DFT results

1. Ga2S2Te in I41md, substitutional In on the Ga site, substitution level 1/12: r2SCAN theoretical widest gap in the density of states around E_F 2.447 eV, theoretical occupied-unoccupied gap 2.447 eV
2. SbSe2 in C2/m: HSE06+D3(BJ) theoretical widest gap in the density of states around E_F 1.244 eV, theoretical occupied-unoccupied gap 1.244 eV